First-principles data

An O atom (bonded to 2 In and 1 Ga; 3.59 Å from the defect) at an O vacancy holding one H (charge +1; as H on metal; the missing O was bonded to 2 Ga and 2 Zn; nearest metals Zn at 1.7 Å, Ga at 1.7 Å, Ga at 2.3 Å, Zn at 2.6 Å and Zn at 3.6 Å) in amorphous InGaZnO4 was studied in r2SCAN meta-GGA (remark: such values missed their lab check; a learned potential made the glass), where its quadrupole coupling C_Q of ¹⁷O equals 3.33 MHz and its field-gradient asymmetry η equals 0.71.

Rh2 cluster on Ru(0001) (lowest total energy among the structures sampled, no cluster-surface reaction) was studied in DFT (PBEsol) (remark: the same calculation in r2SCAN+rVV10 missed its lab check; a cluster changed between flat and heaped in this method), where its binding energy per atom against isolated adatoms (positive if bound) equals 0.18 eV, its energy to detach one atom as an isolated adatom equals 0.35 eV, its energy per atom relative to the bulk metal equals 0.78 eV and its binding energy per atom against free atoms (positive if bound) equals 5.89 eV.

the gas-phase reaction MnCp(CO)2(NMe3) → MnCp(CO)2 + NMe3 was studied in a collision-limit estimate on r2SCAN-D4//PBE0-D3(BJ) (remark: not checked against measurements; a ground state's spin is unsure), where its log10 of an upper bound on the high-pressure rate constant in s⁻¹ (200 °C) equals 7.0, its log10 of an upper bound on the high-pressure rate constant in s⁻¹ (300 °C) equals 9.4 and its log10 of an upper bound on the high-pressure rate constant in s⁻¹ (400 °C) equals 11.0.

B on Al's site next to a vacancy of N in wurtzite AlN (P63mc) (charge +3) was studied in r2SCAN meta-GGA (remark: such values missed their lab check), where its initial-state N 1s binding-energy shift from the perfect crystal (mean over 3 atoms 2.0 Å from the defect's centre) equals 2.17 eV, its initial-state N 1s binding-energy shift from the perfect crystal (mean over 2 atoms 3.3 Å from the defect's centre) equals 1.73 eV and its initial-state N 1s binding-energy shift from the perfect crystal (one atom 5.3 Å from the defect's centre) equals 1.80 eV.

interstitial H near the interface of amorphous HfO2 on amorphous In3GaZn2O8 (6.2 Å into the amorphous HfO2 from interface 2, bonded to 1 O at charge +1, bonded to 3 Hf at charge -1) was studied in HSE06 hybrid DFT (remark: one site in one model; one charge is only metastable; this method missed its lab check), where its transition level above valence band of amorphous In3GaZn2O8 (+1/-1) equals 3.88 eV, its transition level below conduction band of amorphous In3GaZn2O8 (+1/-1) equals -1.62 eV, its transition level above valence band of amorphous HfO2 (+1/-1) equals 3.78 eV and its transition level below conduction band of amorphous HfO2 (+1/-1) equals 1.77 eV.

the gas-phase dissociation GeBr2I2⁻ → GeBr2I + I⁻ was studied in ωB97M-V//ωB97X-D3(BJ) (remark: not checked against measurements), where its dissociation energy at 0 K equals 1.87 eV.

Zr(OEt)4 adsorbed on hydroxylated α-Al2O3(0001), with 15.3 bridging OH per nm² (associative (non-dissociative) adsorption at 0.73 nm⁻²) was studied in ωB97M-V//r2SCAN+rVV10 (remark: not checked against measurements; counts from the monomer, though the vapour can be largely dimers), where its adsorption energy (negative if bound) equals -2.00 eV.

the gas-phase abstraction Ir(MeCp)(chd) + NH2 → Ir(cyclo[CH2CHCHCHCHCH])(MeCp) + NH3 (chd: 1,3-cyclohexadiene) was studied in ωB97M-V//ωB97X-D3(BJ) (remark: this method missed its lab check on activation energies), where its activation enthalpy at 298 K (from separated reactants, doublet path) equals 14.5 kJ/mol.

the product complex of the gas-phase ligand exchange Ru(CH3)Cp(CO)2 + AlH3 → RuHCp(CO)2 + AlH2(CH3) (singlet spin state) was studied in ωB97X-D3(BJ), where its Ru-C distance (bond that the reaction breaks) equals 4.02 Å, its Ru-C Mayer bond order (bond that the reaction breaks) equals 0.00, its Al-H distance (bond that the reaction breaks) equals 1.94 Å, its Al-H Mayer bond order (bond that the reaction breaks) equals 0.20, its Ru-H distance (bond that the reaction forms) equals 1.61 Å and its Ru-H Mayer bond order (bond that the reaction forms) equals 0.68.

surface decomposition of CH2CN* to CHCN* + H* on the Si termination of CoSi2(111) was studied in optB88-vdW//rev-vdW-DF2 (remark: not checked against measurements), where its reaction energy (each species adsorbed separately) equals 0.17 eV.

Within optB88-vdW//rev-vdW-DF2, AlBr2* dissociation to AlBr* + Br* on the Al3Sc(111) surface exposing both Al and Sc (remark: this method puts whole depositions too far uphill) is found to have a reaction energy (each species adsorbed separately) of -0.12 eV.

the reaction SiH2* → SiH* + H* on Sc/Si-terminated ScSi(010) (axes c < a < b) was studied in r2SCAN+rVV10//rev-vdW-DF2 (remark: not checked against measurements; the program warned about an electronic state), where its reaction energy (each species adsorbed separately) equals -0.52 eV.

Within HISS, nitrogen substituting for oxygen in amorphous gallium zinc oxide with Ga:Zn = 5:1 (on a fourfold-coordinated O site with Ga (1.90, 1.92 Å) and Zn (2.01, 2.12 Å) neighbors in the defect-free host) (remark: a learned potential made the glass; not checked against measurements, and a related check on crystals missed; one site in one model) is found to have a transition level below conduction band (+1/-1) of 1.96 eV and a transition level above valence band (+1/-1) of 2.39 eV.

*SiCl2 → *SiCl + *Cl on t-MoSi2(112) (tetragonal phase, Si-terminated) was studied in rev-vdW-DF2 (remark: this method missed its lab check), where its activation barrier from the adsorbed reactant equals 0.29 eV and its energy of the transition state relative to the gas-phase reactant equals -1.85 eV.

Within RPBE//rev-vdW-DF2, the reaction tmm* → CH2C(CH)CH2* + H* on Mo(111) (tmm: trimethylenemethane) is found to have an activation barrier from the adsorbed reactant of 1.02 eV.

a single gas-phase pair of neutral H and B atoms (lowest electronic state identified) was studied in scalar-relativistic r2SCAN, where its energy of the next electron configuration found above the lowest (0.3 Å apart) equals 0.37 eV, its energy of the next electron configuration found above the lowest (0.35 Å apart) equals 0.39 eV, its energy of the next electron configuration found above the lowest (0.4 Å apart) equals 0.36 eV, its energy of the next electron configuration found above the lowest (0.45 Å apart) equals 0.33 eV, its energy of the next electron configuration found above the lowest (0.5 Å apart) equals 0.30 eV and its energy of the next electron configuration found above the lowest (0.6 Å apart) equals 0.26 eV.